{"compound": "amorphous InGaZnO_x (In/Ga/Zn molar ratio 1/2/1)", "system": "99 O atoms, defect-free, quenched sample 4", "method": "r2SCAN", "remark": "not checked against measurements; a learned potential made the glass", "mean initial-state 1s binding energy of the 6 O atoms bound to 3 In and 1 Ga minus that of all O atoms [eV]": 0.21, "mean initial-state 1s binding energy of the 19 O atoms bound to 1 In and 2 Ga minus that of all O atoms [eV]": -0.04, "average initial-state O 1s XPS chemical shift from the overall mean binding energy for the 5 atoms coordinated to 1 In, 2 Ga and 1 Zn [eV]": 0.07, "average initial-state O 1s XPS chemical shift from the overall mean binding energy for the 6 atoms coordinated to 1 In, 1 Ga and 1 Zn [eV]": -0.24, "average initial-state O 1s XPS chemical shift from the overall mean binding energy for the 3 atoms coordinated to 1 In, 1 Ga and 2 Zn [eV]": -0.03}
{"compound": "monoclinic CuAl", "space_group": "C2/m", "system": "random distribution of copper vacancies, 12.0 per 100 lattice sites, or 24% of the Cu sites, atoms at rest, averaged over directions", "method": "LDA + Kubo-Greenwood on PBEsol geometries", "remark": "not checked against measurements", "residual resistivity ρ_0 [μΩ·cm]": 24.7, "concentration-normalised residual resistivity of the defects [μΩ cm per % of sites]": 2.1}
{"compound": "the reaction Mo(OH)Cl4* + H* → MoCl4* + H2O* on Mo(321)", "method": "harmonic transition-state theory on rev-vdW-DF2", "remark": "this method missed its lab check on barriers; only an estimate, as no saddle converged", "200 °C forward rate constant per site at unit coverages, log10(k/s⁻¹)": 4.6, "300 °C forward rate constant per site at unit coverages, log10(k/s⁻¹)": 6.6, "400 °C forward rate constant per site at unit coverages, log10(k/s⁻¹)": 7.9}
{"compound": "bare Ru(0001) surface", "system": "surface Ru atom (bonded to 9 Ru, and to 2 C and Ru of the adsorbate; level with the adsorbate-free surface's top heavy atom) beside reacted tricarbonyl(1,3-cyclohexadiene)ruthenium (split into C8H8O2Ru (on Ru) and CO (on Ru)), coverage 0.99 per nm²", "method": "PBEsol ΔSCF on r2SCAN+rVV10 geometries", "remark": "its lab check passed, but had no case like this; other products may be lower", "Ru 3d5/2 binding energy (referenced to the Fermi level, calibrated to one measured line) [eV]": 279.83, "XPS chemical shift of Ru 3d5/2 from the substrate component [eV]": -0.16}
{"compound": "the second transition state in the aqueous cleavage of the Zn-O bond of Zn(OH)(H2O)2-OZn(OH)(H2O)2 (a cluster model of an oxide of In, Ga, Zn or Sn, such as IGZO or ITO) by HF", "system": "3 further explicit waters, etchant at 1 mol/L, a path on which the metal first binds the new group; at this point: Zn-O breaks", "method": "B3LYP-D4/C-PCM", "r(Zn–O_leaving) [Å]": 2.597, "modulus of the imaginary frequency ω_i [cm⁻¹]": 93}
{"compound": "phosphosilicate glass with one P to eight Si (modelled as Si32P4O74)", "system": "reaction P-O + NH3 → P-NH2 + H-O of one molecule with one P-O bond, at one 1.58 Å bond picked for a low transition state, with the attacked P bonded to 4 O, and the leaving O to 2 P at an angle of 132° to the bond", "method": "r2SCAN+rVV10", "remark": "barely checked against measurements; the glass is a bond-switching model; other bonds change too; probably about 0.2 eV too low, to judge by coupled cluster on molecules; includes the molecule's move from another atom, where it may react more easily", "activation energy E_a from the lowest-energy pre-reaction state at the bond [eV]": 2.03}
{"compound": "gaseous Ag(OH)", "system": "name: hydroxosilver", "method": "ωB97M-V//ωB97X-D3(BJ)", "proportion of O 2p character in the vertically ionised molecular orbital [%]": 92, "proportion of Ag 4d character in the vertically ionised molecular orbital [%]": 6, "rms radius of the hole orbital for vertical ionization [Å]": 1.1}
{"compound": "α-Al2O3", "space_group": "R-3c", "system": "Fe on Al's site, neutral, 5 unpaired electrons", "method": "PBEsol", "Fe–O interatomic distance (3 closest O neighbours) [Å]": 1.91, "longitudinal force constant Φ_L(Fe–O) for the 3 O atoms nearest to Fe [eV/Å²]": 8.7, "distance from Fe to each of its 4th through 6th closest O neighbors [Å]": 2.10, "radial spring constant between iron and the 4th to 6th closest oxygen atoms [eV/Å²]": 2.1}
{"compound": "magnesium-doped ZrO2 in the polar Pca2_1 phase, Mg on 3.12% of cation sites with compensating V_O on 1.56% of O sites", "system": "stress-free, one quasi-random Zr31MgO63 cell", "method": "PBEsol", "remark": "not checked against measurements", "K_VRH [GPa]": 201, "shear modulus (Voigt–Reuss–Hill average) [GPa]": 97}
{"compound": "bare SrO-terminated tetragonal SrTiO3(001)", "system": "etch step CH3Cl(g) → CH3 (on 1 O and 1 Sr) + Cl (on 2 Sr) (CH3Cl breaking its C-Cl bond), 1.21 nm² cell", "method": "HSE06-D3(BJ)//r2SCAN+rVV10", "remark": "not checked against measurements", "E_ads before reaction (negative = bound) [eV]": -0.56, "energy of reaction, separated reactants to product [eV]": -2.06}
{"compound": "isolated neutral Ar–V diatomic system", "system": "lowest electronic state found, relative to the separate atoms", "method": "scalar-relativistic MP2", "remark": "not checked against measurements", "V(r = 1.8 Å) [eV]": 3.579, "V(r = 2 Å) [eV]": 1.522, "V(r = 2.2 Å) [eV]": 0.633, "V(r = 2.4 Å) [eV]": 0.271, "V(r = 2.6 Å) [eV]": 0.127, "V(r = 2.8 Å) [eV]": 0.068}
{"compound": "amorphous Ta2O5 with 4.7 OH per 100 Å² of surface", "system": "reaction O-H* + MoCl5 → O-MoCl4* + HCl at a full inhibitor layer of acetylacetone (enol) (bound by Hacac + OH* → C5H7O2* + H2O; 3.1 per nm²), 1.27 nm² cell, gas at 10 Pa", "method": "transition-state theory on r2SCAN+rVV10", "remark": "not checked against measurements; one patch of a glass that a learned potential made; the slab has a lower form; with estimated vibrations", "log10 of the frequency factor for reaction of the adsorbed molecule in s⁻¹ at 400 °C": 12.7, "log10[k(400 °C)/s⁻¹] for the adsorbed precursor state reacting": 3.5}
{"compound": "amorphous In-Ga-Zn oxide (In:Ga:Zn = 4:1:1)", "system": "In atom (bonded to 6 O; 3.94 Å from the defect) at an O vacancy holding two H (charge +2; as one H on metal and a hydroxyl; the missing O was bonded to 3 In and 1 Zn; nearest metals Zn at 1.9 Å, In at 2.1 Å, In at 2.2 Å, In at 2.4 Å and In at 3.6 Å)", "method": "LAK on r2SCAN geometries", "remark": "such values missed their lab check, which had only other elements; a learned potential made the glass", "¹¹⁵In quadrupole coupling C_Q (eQV_zz/h) [MHz]": 146}
{"compound": "a-InGaZnO4", "system": "O atom (bonded to 1 In, 1 Ga and 2 Zn; 3.03 Å from the defect) at an O vacancy (charge 0; the missing O was bonded to 1 In, 1 Ga and 1 Zn; nearest metals In at 1.6 Å, Ga at 1.6 Å, Zn at 2.7 Å, Zn at 3.1 Å and Ga at 3.4 Å)", "method": "r2SCAN", "remark": "not checked against measurements; a learned potential made the glass; with the core hole its sign may differ", "initial-state chemical shift of the O 1s binding energy from its mean in the defect-free film [eV]": -0.05, "defect-induced initial-state shift in the O 1s binding energy of the same atom [eV]": 0.08}
{"compound": "dication [Zn(C3H10N2)(H2O)4]²⁺ in water", "system": "octahedral, singlet, ligand bound by 2 amine N; ligand, in any protonation state: 1,3-diaminopropane", "method": "B3LYP-D4/C-PCM with 12 explicit outer waters", "mean zinc–amine nitrogen bond length [Å]": 2.120, "mean Zn–O(H2O) bond length [Å]": 2.202, "number of H-bonds donated to outer-shell waters": 10, "n_HB accepted from outer-shell waters": 3}
{"compound": "amorphous In-Ga-Zn oxide (In:Ga:Zn = 5:1:6)", "system": "O atom (bonded to 2 In and 1 Zn; to 2 In, 1 Ga and 1 Zn without the defect; 1.78 Å from the defect) at an O vacancy (charge +2; the missing O was bonded to 2 In and 2 Zn; nearest metals Zn at 1.9 Å, In at 2.2 Å, In at 2.3 Å, Zn at 2.6 Å and Ga at 3.2 Å)", "method": "r2SCAN", "remark": "such values missed their lab check; a learned potential made the glass", "nuclear quadrupole coupling constant C_Q of ¹⁷O [MHz]": 5.14, "electric field gradient asymmetry parameter": 0.21}